DFT results

| Formula | Symmetry | System | Functional | Zinc-67 nuclear quadrupole coupling constant (NQCC) [MHz] | η_Q | Integrated spin magnetization in the atom's Voronoi volume [electrons] | net s-electron spin within the atom's projector augmented-wave sphere [electrons] | PAW-sphere p spin population of the atom [electrons] | Integrated d spin density inside the atomic PAW sphere [electrons] |
|---|---|---|---|---|---|---|---|---|---|
| wurtzite ZnO | P63mc | Pt on Zn's site, charge +1, spin 1/2, about Cs symmetry, nucleus: Zn with 4 O at 1.95 to 2.03 Å, 3.07 Å from the atom with the most spin | HSE | 18.9 | 0.23 | 0.000 | -0.001 | -0.001 | 0.001 |